Computed values

The band of the O-H stretch of hydrogen-bonded OH bonded to Si (the higher in wavenumber of 2 such; one mode per cell) at the reacting site after the step O-H* + O-Ru(C5H5)* → (O)2Ru* + CpH (earlier: RuCp2 binds at O-H and loses Cp as CpH) on a-SiO2 with 4.1 surface OH sites per nm² (1.5 nm² cell) was studied in r2SCAN+rVV10 (remark: such values missed their lab check in r2SCAN+rVV10; one small patch, and a learned potential made the glass; the product may have lower forms), where its harm. freq. equals 3696 cm^-1 and its harmonic freq. (deuterated, H → D) equals 2689 cm^-1.